Sn diffusion along the Rh(111)/Al-terminated α-Al2O3(0001) coincidence interface, commensurate 3:1 interface supercell, rotated 30°, Al2O3 strained -2.2%/-2.2%
functional: r2SCAN
remark: this method missed its lab check; an idealized interface; the cell's two interfaces act on each other across the thin layer
energy of substitutional Sn above the most favourable Sn configuration there: 0.00 eV